Within r2SCAN, the (13-41) face of Fe3Al13 (R3c, no. 161) (no spin) is found to have a surface energy per unit area of 1.5 J m-2.

Within r2SCAN, La6TeO12 (R-3, no. 148) is found to have a compression modulus of 129 GPa.

Within r2SCAN, the (0001) face of Zr3Au2N2 (P6_3/mmc, no. 194) is found to have a vacuum work function of 4.0 eV.

Within HSE06, Be3ReO2(OH)N2 (Pm, no. 6) is found to have a theoretical energy gap of 2.0 eV.

Ca3Sc8In3Se8S8 (R-3m) was studied in r2SCAN+rVV10, where its G equals 34 GPa and its Young's modulus (Y) equals 84 GPa.

Within r2SCAN+rVV10, CdGa4Sb4Se (R3m, no. 160) is found to have a G of 30 GPa and a Young's modulus (Y) of 76 GPa.

TiW3 (Fm-3m, no. 225) was studied in PBEsol, where its G equals 92 GPa and its Young's modulus (Y) equals 248 GPa.

MoSb2O8 (P2_1, no. 4) was studied in r2SCAN, where its V/N equals 12 A^3/atom.

ordered Rb0.5KNa0.5Mg3SnO6 (C2/m, no. 12) was studied in r2SCAN, where its V/N equals 12 A^3/atom.

Within r2SCAN, the (001) face of Ti5Re3Ru (I4mm, no. 107) (remark: on the second side of (001), C next to Ti, H to Re and Ti) is found to have a DFT-r2SCAN energy of side-by-side CH4 dissociation products of -0.59 eV.

Within r2SCAN+rVV10, Na2InTi(PO4)3 (Cc, no. 9) is found to have a formation enthalpy of -2.6 eV atom⁻¹.

Y4Sc3Pd4 (Cmc2_1, no. 36) (no spin) was studied in r2SCAN, where its theoretical energy gap equals 0.0 eV.

Within r2SCAN, the (101) face of SrB2C2 (P4/mbm, no. 127) is found to have a surface energy per unit area of 1.3 J m-2.

Ta3CdP2S2 (P63/mmc) was studied in r2SCAN, where its formation enthalpy equals -1.0 eV atom⁻¹.

Within r2SCAN, Cd7ZnSe8S8 (R3) is found to have a magnetic moment of 0.0 μB/atom.

The (211) face of Gd2Zr2O7 (Fd-3m, no. 227) was studied in r2SCAN, where its surface energy per unit area equals 1.7 J m-2.

Within HSE06, TlBa6Lu2Ta3O18 (I4/m, no. 87) is found to have a theoretical energy gap of 4.2 eV.

Within HSE06, Ba3Fe2TiO9 (P6_3mc, no. 186) is found to have a theoretical minimum direct energy gap of 2.24 eV, a ρ of 6.13 g/cm3 and an energy above the lowest-energy combination of other phases of 32 meV atom⁻¹.

Pd4Cu5Zn (R3m) was studied in r2SCAN, where its G equals 47 GPa and its Young's modulus (Y) equals 130 GPa.

Y2MnIr2 (Immm, no. 71) was studied in r2SCAN, where its V/N equals 20 A^3/atom.

Ti2O2N (P-3m1, no. 164) was studied in r2SCAN, where its formation enthalpy equals -2.6 eV atom⁻¹.

Within r2SCAN, Ca4Mg31Al6 (P321, no. 150) is found to have a V/N of 23 A^3/atom.

Within HSE06, Hf7Pt8Sn4Sb4 (I-4m2, no. 119) is found to have a theoretical fundamental gap including spin–orbit effects of 1.19 eV.

Within HSE06, MnTi3O8 (C2/m, no. 12) is found to have a theoretical energy gap of 3.5 eV.